| Crystal | Space group | System | Theory | Cell volume per atom [Å^3/atom] |
|---|---|---|---|---|
| ordered In₀.₅Al₀.₅P | I4̄2d | +1.5% (001) biaxial strain | LDA | 23 |